We ran HSE06 on r²SCAN+rVV10 geometries on vacancy-compensated Er-doped HfO2 in the antipolar Pbca structure, 12.5% Er on cation sites, 3.12% V_O on O sites (stress-free, Hf28Er4O62 SQS supercell, one configuration) (remark: not checked against measurements; 4f levels left out) and found that its calculated band gap (counting any defect levels) is 5.5 eV.
When a Zn atom (bonded to 5 O; 3.77 Å from the defect) at interstitial H (charge +1; as a hydroxyl; nearest metals Zn at 2.5 Å, Zn at 2.6 Å, Zn at 2.6 Å, In at 2.7 Å and In at 3.2 Å) in amorphous InGaZnO4 of low density (5.24 g/cm³) is calculated with HSE06 on r²SCAN geometries (remark: such values missed their lab check; a learned potential made the glass; includes a lasting rearrangement of the glass), the ⁶⁷Zn quadrupolar coupling constant C_Q is 18.5 MHz.
We ran rev-vdW-DF2 on V [Im-3m] (remark: has imaginary modes) and found that its maximum phonon frequency without non-analytical term correction (NAC) is 272 1/cm, its zero-point energy is 0.033 eV atom⁻¹ and its vibrational entropy S_vib(298 K), per mol f.u. is 31.2 J/(mol K).
We ran RPBE on Sn replacing Cu at the (211) twin in θ CuAl2 (area per solute atom of 0.74 nm²) (remark: not checked against measurements; a lower, rearranged form isn't counted) and found that its solute binding energy at the most stable site relative to a substitutional site in bulk CuAl2, negative if bound is -0.32 eV.
We ran ωB97X-D3(BJ) on gaseous RuHF3⁺ (doublet, cation of: trifluorohydridoruthenium) and found that its zero point energy (ZPE) is 0.405 eV, its minimum harmonic frequency ω_min is 51 1/cm and its maximum harmonic vibrational wavenumber is 2286 1/cm.
We ran DFT-HSE06 on Fe diffusing interstitially in diamond cubic silicon [Fd-3m] (path: the lowest for long-range travel, charge 0) (remark: the same calculation in r2SCAN missed its lab check) and found that its lowest principal component of the activation elastic dipole tensor, transition state minus the orientation average of the ground state (positive if the crystal expands) is 2.3 eV, its intermediate principal value of the saddle-point elastic dipole tensor relative to the orientation-averaged ground state (positive = expansive) is 4.1 eV and its largest principal value of the saddle-point elastic dipole tensor relative to the orientationally averaged ground-state dipole tensor (positive for lattice expansion) is 4.3 eV.
When one CO2 molecule on free-standing monolayer h-BN with a triangular nine-atom hole (six B and three N) whose 9 rim atoms each carry one H is calculated with HSE06-D3(BJ) on r²SCAN+rVV10 geometries (remark: r2SCAN+rVV10 missed its lab check on the few such cases measured; partly strain, at r2SCAN+rVV10's lattice constant; only a gas that has settled in a well meets a barrier), the energy of the penetration transition state with respect to the free gas is -0.011 eV.
When the gas-phase reaction SiCl3OCH(CH2N(CH3)2)(CH3) → SiCl3OCH(CH2NCH3)(CH3) + CH3 is calculated with CCSD(T)//PBE0-D3(BJ) (remark: not checked against measurements), the reaction enthalpy ΔrH at T = 298 K is 322.6 kJ/mol.